Calculated properties

According to hybrid DFT (HSE06), LuTiTaO6 in P3, no. 143 has an electronic permittivity of 4.34, a lowest optical vibration at Γ of 46 cm⁻¹ and a highest vibration at Γ, with the longitudinal shift of 781 cm⁻¹.
At the DFT (LDA) level, Na2Nb4O11 in Cmm2, no. 35 shows a formation energy of -2.9 eV per atom.